- trigonal BiNaTeSe (No. 156), m/n superlattice, m = 1, n = 1: r²SCAN hole mass (harmonic mean over directions) 0.293 m_e
- Cu2ScGaO4 (P-3m1), 1 + 1 superlattice: GGA-PBE (remark: doubtful) hole mass (harmonic mean over directions) 1.419 m_e
- B2 cesium bromide: GGA-PBE (remark: doubtful) hole mass (harmonic mean over directions) 1.409 m_e
- In2IBr (Amm2), 1 + 1 superlattice: DFT-LDA hole mass (harmonic mean over directions) 0.226 m_e
- trigonal ordered Zn0.5Cd0.5Te (No. 156), m/n superlattice, m = 3, n = 3: GGA-PBE hole mass (harmonic mean over directions) 0.200 m_e
- monoclinic Zn3Mg3SSe5 (No. 8), m/n superlattice, m = 2, n = 2: GGA-PBEsol hole mass (harmonic mean over directions) 0.379 m_e
- monoclinic Zn4TeSeS2 (No. 6), m/n superlattice, m = 2, n = 2: GGA-PBEsol hole mass (harmonic mean over directions) 0.317 m_e
- monoclinic ordered GeS0.5Se0.5 (No. 8): LAK (remark: doubtful) hole mass (harmonic mean over directions) 0.067 m_e